| Compound | Space group | System | Functional | Remark | Result |
|---|---|---|---|---|---|
| tetragonal TiIrGa5 | P4/mmm | - | DFT-HSE06 | - | average DOS within approximately ±0.4 eV of the Fermi level 0.328 states/eV per atom |
| orthorhombic Y3IrO | Cmcm | - | SevenNet-l3i5 (machine-learned potential) | - | modulus of rigidity (Hill average) 25.89 GPa; Young's modulus (Voigt–Reuss–Hill average) 71.71 GPa; VRH Poisson's ratio 0.385; longitudinal wave speed c_L in a polycrystal 4.217 km/s; isotropic aggregate V_S 1.823 km/s; θ_D from the mean sound velocity 224.9 K |
| tetragonal Ag5Al4 | I4/mmm | neutral Al monovacancy, 27-atom supercell, Al-rich conditions | r²SCAN+D3(BJ) | - | formation energy 0.2 eV |
| orthorhombic Pd8AgZn2(0 0 1) surface | Immm | 11.9 Å thick | DFT-PBEsol | - | surface formation energy 1.8 J/m2 |
| hexagonal Ti2Co3Ge(10-10) surface | P6_3/mmc | 4.2 Å thick | DFT-r2SCAN | - | work function 4.2 eV |
| RuIrCo4 | Amm2 | (010) surface, 6.5 Å film | DFT-r2SCAN | doubtful: it includes the strain energy of another functional's geometry | surface formation energy 2.6 J/m2 |
| K2AgVSe4 | Fddd | Cl substituting for Se, 1 in 16 | r²SCAN+rVV10 | - | calculated width of the largest electronic gap close to E_F 0.647 eV; calculated HOMO-LUMO gap 0.647 eV |
| Sc4C3 | I-43d | Bi substituting for Sc, 1 in 16 | DFT-HSE06 | doubtful: it includes the strain energy of another functional's geometry | substitutional energy 4.6 eV |